Computed values

hydroxylated wurtzite ZnO(0001) with 5.6 bridging OH/nm², reaction O-Sn(NMe2)3* + H2O → O-Sn(NMe2)2(OH)* + HNMe2 (co-reactant's ligand exchange; following O-H* + Sn(NMe2)4 → O-Sn(NMe2)3* + HNMe2; the grafted Sn is bonded to one O and one OH of the surface), in-plane supercell area 1.08 nm² / transition-state theory on rev-vdW-DF2//r²SCAN+rVV10 (remark: r2SCAN+rVV10 missed its lab check on barriers; a higher saddle may lie on the way; the barrier may be largely the molecule's release from another site; the polar slab has an unscreened field) / log10 r (r in s⁻¹ per free site), from the gas phase at 1 Torr and 200 °C: 1.6 / log10 r (r in s⁻¹ per free site), from the gas phase at 1 Torr and 300 °C: 1.7 / log10 r (r in s⁻¹ per free site), from the gas phase at 1 Torr and 400 °C: 1.8 / log10[k(100 °C)/s⁻¹], starting from the adsorbed state: -1.6 / log10[k(200 °C)/s⁻¹], starting from the adsorbed state: 1.6 / log10[k(300 °C)/s⁻¹], starting from the adsorbed state: 3.8
Al(NMe2)3 adsorbed on Si(111), with one H on each top Si atom, 0.87 intact molecules per nm² / r²SCAN+rVV10 / substrate deformation energy E_def,sub: 0.02 eV / ΔE_def of the adsorbate: 0.01 eV / E_int between the deformed adsorbate and surface: -0.62 eV / adsorption energy contribution from nonlocal vdW correlation: -0.48 eV
[Pb(C4H3O6)(H2O)]− in water, distorted seesaw, singlet, ligand bound by 1 alcohol O, 1 alcohol OH and 1 carboxyl O, protonated at coordinated alcohol O; ligand, in any protonation state: L-tartrate / B3LYP-D4/C-PCM with no outer waters / bond distance d(O–H) for the H with the most positive atomic charge: 0.970 Å / ZPVE: 271.9 kJ mol⁻¹ / coordination number of Pb: 4
In-Ga-Zn oxide (amorphous, 2:1:2 metal atomic ratio), O atom (bonded to 1 In and 3 Zn; 2.86 Å from the defect) at an O vacancy holding one H (charge -1; as H on metal; the missing O was bonded to 1 In, 1 Ga and 1 Zn; nearest metals Ga at 1.8 Å, Zn at 1.9 Å, Zn at 2.5 Å, In at 2.7 Å and Ga at 3.6 Å) / LAK on r²SCAN geometries (remark: such values missed their lab check; a learned potential made the glass; it may ionize in a larger cell; metals trap two of the electrons, and in HSE06 such forms are almost never as stable as charge +1) / oxygen-17 quadrupolar coupling C_Q: -1.38 MHz
Si40O70 model of amorphous SiOₓ with x = 1.75, reaction Si-Si + NH3 → Si-NH2 + H-Si of one molecule with one Si-Si bond, single site chosen for a low-energy TS: bond length 2.37 Å, Si under attack bound to 2 O and 2 Si, departing Si bound to 3 O and 1 Si with angles of 103°, 112° and 117° to that bond / transition-state theory on r²SCAN+rVV10 (remark: not checked against measurements; the glass is a bond-switching model; other bonds change too; no tunnelling or back reaction) / base-10 logarithm of the ZPE-inclusive rate prefactor in s⁻¹ at 25 °C: 15.6 / decadic logarithm of the rate coefficient in s⁻¹ for a molecule in the site neighbouring the bond at 400 °C: -4.9 / log10 of the reaction rate per bond in s⁻¹ at 400 °C, in equilibrium with the gas at 1 bar: -10.2 / base-10 logarithm of the ZPE-inclusive rate prefactor in s⁻¹ at 400 °C: 14.1 / decadic logarithm of the rate coefficient in s⁻¹ for a molecule in the site neighbouring the bond at 900 °C: 2.8 / log10 of the reaction rate per bond in s⁻¹ at 900 °C, in equilibrium with the gas at 1 bar: -3.4
gaseous WF5(OtBu), name: (tert-butoxo)pentafluorotungsten / G0W0@ωB97X-D3(BJ)//ωB97X-D3(BJ) (remark: not checked against measurements) / vertical ionization energy from occupied level 19 (counted from the HOMO, degenerate levels as one): 23.5 eV / vertical ionization energy from occupied level 20 (counted from the HOMO, degenerate levels as one): 26.2 eV / vertical ionization energy from occupied level 21 (counted from the HOMO, degenerate levels as one): 32.2 eV / vertical ionization energy from occupied level 22 (counted from the HOMO, degenerate levels as one): 36.1 eV / vertical ionization energy from occupied level 23 (counted from the HOMO, degenerate levels as one): 36.9 eV
the reaction MoCp2Cl2* → MoCpCl2* + (Cp)* on Mo(110) precovered with 6.8 Cl per nm², 1.75 nm² cell / harmonic transition-state theory on rev-vdW-DF2 (remark: this method missed its lab check on clean surfaces' barriers; an adsorbed state may be short-lived; the path may rise further; only an estimate, as no saddle converged; may be too fast, as any rise to the separated fragments isn't counted) / log10 k_f(200 °C) in s⁻¹: -1.2 / log10 k_f(300 °C) in s⁻¹: 1.2 / log10 k_f(400 °C) in s⁻¹: 2.8
pristine GaN(10-10), band of the symmetric Mo-N stretch of N bonded to three Ga and Mo (mixed with the Ga-N stretch of N bonded to three Ga and Mo; one mode per cell) at the reacting site after the step MoO2Cl2 → MoO2Cl* + Cl*, 1.0 nm² per periodic cell / DFT-PBEsol (remark: the product may have lower forms) / average bond length for the stretching mode: 2.008 Å